- La2Ni2O5 [P42/m]: r2SCAN meta-GGA (remark: doubtful) hole eff. mass (directional harmonic avg.) 7.934 m_0
- RbNaPb2As2 [P3m1]: r2SCAN meta-GGA hole eff. mass (directional harmonic avg.) 0.377 m_0
- ordered Ba₁.₅Sr₀.₅NiH₄ [Amm2, no. 38]: DFT (PBEsol) (remark: doubtful) hole eff. mass (directional harmonic avg.) 1.196 m_0
- ZrSe2 [P63mc]: rev-vdW-DF2 hole eff. mass (directional harmonic avg.) 0.257 m_0
- ScIn₃Al₃N₇ [Cm, no. 8]: r2SCAN meta-GGA hole eff. mass (directional harmonic avg.) 0.971 m_0
- NbV₃O₁₀ [Pm, no. 6]: SOGGA hole eff. mass (directional harmonic avg.) 2.318 m_0
- CaZn₂TeO₆ [R3, no. 146]: r2SCAN meta-GGA hole eff. mass (directional harmonic avg.) 3.466 m_0
- ordered In₀.₅Ga₀.₅AlBP₃ [P1, no. 1]: r2SCAN meta-GGA hole eff. mass (directional harmonic avg.) 0.293 m_0, G_VRH 65.47 GPa, polycrystalline Young's modulus (Hill) 161.3 GPa, mixing enthalpy with respect to Cm InAlBP₃ and Cm GaAlBP₃ 8.281 meV per atom, Poisson's ratio νH in the Hill approximation 0.232, theoretical Vickers hardness (Hv, empirical model) 9.887 GPa
- ordered Mg₀.₂Cd₀.₂Zn₀.₆Te [Cm, no. 8]: DFT (PBEsol) hole eff. mass (directional harmonic avg.) 0.228 m_0, G_VRH 18.34 GPa, polycrystalline Young's modulus (Hill) 48.44 GPa, Poisson's ratio νH in the Hill approximation 0.321, polycrystalline longitudinal sound velocity 3.603 km/s
- In₃PAs₂ [Imm2, no. 44]: r2SCAN meta-GGA hole eff. mass (directional harmonic avg.) 0.078 m_0
- ordered KLi₂Sb₀.₅As₀.₅ [Pmm2, no. 25]: HSE06 hybrid DFT hole eff. mass (directional harmonic avg.) 0.381 m_0, mixing enthalpy with respect to Pmmn KLi₂As and Pmmn KLi₂Sb 7.430 meV per atom
- ordered W₀.₆Mo₀.₄SSe [Cm, no. 8], atomically thin sheet, 2 layers: rVV10 hole eff. mass (directional harmonic avg.) 1.111 m_0
- Sc₂V₂AsP₃O₁₆ [Cm, no. 8]: r2SCAN meta-GGA (remark: doubtful) hole eff. mass (directional harmonic avg.) 5.692 m_0
- GeC [P4₂/mnm, no. 136]: GFN1-xTB (tight binding) hole eff. mass (directional harmonic avg.) 0.606 m_0, G_VRH 89.23 GPa, polycrystalline Young's modulus (Hill) 223.9 GPa, elastic constant C11 258.4 GPa, elastic constant C12 97.41 GPa, elastic constant C13 83.61 GPa
- ZnAs₂F₁₂ [P1̄, no. 2], atomically thin sheet, 1 layer: r2SCAN+D3(BJ) (remark: doubtful) hole eff. mass (directional harmonic avg.) 6.202 m_0
- BaSr2Bi2 [P-3m1]: DFT-LDA hole eff. mass (directional harmonic avg.) 0.146 m_0, mixing enthalpy with respect to P3̄m1 Sr₃Bi₂ and P3̄m1 Ba₃Bi₂ -8.470 meV per atom